formula  symmetry  case  functional  remark  result
amorphous In-Ga mixed oxide with a molar In-to-Ga ratio of 1:2  -  In atom (bonded to 6 O; 2.51 Å from the defect) at interstitial H (charge -1; as a hydroxyl; nearest metals In at 2.5 Å, In at 2.5 Å, Ga at 2.5 Å, Ga at 2.6 Å and In at 2.6 Å)  r2SCAN  not checked against measurements; a learned potential made the glass; metals trap two of the electrons, and in HSE06 such forms are almost never as stable as charge +1; without the cell's charged background, about 0.2 eV higher per unit of positive charge; with the core hole its sign may differ  In 1s XPS binding energy shift (initial-state approximation) referenced to the mean of all In sites in the defect-free film -0.18 eV; In 1s BE shift (initial state only, same atom, defective minus pristine) 0.04 eV
GaAs(100)-(2×2) surface whose top layer is As dimers, each with one H  -  etch step *AsH + HI(g) → I (on 2 Ga) + *AsH-H (HI splitting its H-I bond), 1.28 nm² slab cell  transition-state theory on rev-vdW-DF2//r²SCAN+rVV10  not checked against measurements  lg(r/s⁻¹) per free surface site at 25 °C, starting from the gas at a pressure of 1 Torr -0.4; lg(r/s⁻¹) per free surface site at 250 °C, starting from the gas at a pressure of 1 Torr 1.0; lg(r/s⁻¹) per free surface site at 600 °C, starting from the gas at a pressure of 1 Torr 1.8; log10 k_ads→TS (s⁻¹) at 25 °C, adsorbed state as reactant 4.4; log10 k_ads→TS (s⁻¹) at 250 °C, adsorbed state as reactant 8.0; log10 k_ads→TS (s⁻¹) at 600 °C, adsorbed state as reactant 9.9
amorphous Ga-Zn mixed oxide with a molar Ga-to-Zn ratio of 2:1  -  O atom (bonded to 2 Ga and 2 Zn at 1.86 to 2.14 Å), quenched sample no. 5, free of defects  LAK on r²SCAN geometries  such values missed their lab check; a learned potential made the glass  ¹⁷O NMR quadrupolar coupling parameter C_Q 1.60 MHz
H-covered AlN(000-1)  -  neutral P atom on N's site, H on three top atoms in four, 1.00 nm² cell  rev-vdW-DF2//r²SCAN+rVV10  r2SCAN+rVV10 missed its lab check; includes a rearrangement of the surface  E_seg from atomic layer 5 to a covered surface-layer site (negative if favourable) -0.95 eV; E_seg from atomic layer 5 to a 3-fold surface-layer site (negative if favourable) -2.21 eV; energy change on moving the solute from the fifth to the third atomic layer (negative if favourable) -0.15 eV
Ga3AlP4  P-43m  Ca_Ga, ordered alloy, elemental reference states for all atomic chemical potentials  r²SCAN with HSE06 band edges  not converged with the cell's size; not checked against measurements  formation energy (E_F = E_g/2) 0.61 eV; favoured charge state with the Fermi energy at the middle of the band gap -1 e
4H-SiC(0001), with one OH on each top Si atom  -  Al atom (bonded to 3 C, and to O of the surface) of intact adsorbed AlMe3, coverage 1.02 per nm²  PBEsol ΔSCF on r²SCAN+rVV10 geometries  its lab check passed, but had no case like this; an idealized termination; its calibration, in a metal, may not carry over  Al 2p3/2 core-level binding energy (CLBE, from the surface's pre-adsorption vacuum level, aligned to one measured peak) 77.11 eV
interstitial O in amorphous In-Ga-Zn oxide (In:Ga:Zn = 1:4:1)  -  mean over sites  HSE06 (relaxed in HSE06) + transition-state theory with r²SCAN prefactors  a learned potential made the glass; not checked against measurements; it may sooner change its charge at most sites; a lower hop is often missed  log₁₀(k/s⁻¹) for lowest-barrier transfer of the O–O bond to a new O pair, q = 0, 100 °C -5.9; log₁₀(k/s⁻¹) for lowest-barrier transfer of the O–O bond to a new O pair, q = 0, 250 °C -0.5; log₁₀(k/s⁻¹) for lowest-barrier transfer of the O–O bond to a new O pair, q = 0, 400 °C 2.5
reaction 1/2 [RhCl(CO)2]2(g) + 1/3 NH3(g) → Rh(s) + 2 CO(g) + 1/6 N2(g) + HCl(g)  -  -  ωB97M(2) with measured sublimation enthalpies  the same calculation in ωB97M-V missed its lab check  ΔH_rxn(298 K) 1.32 eV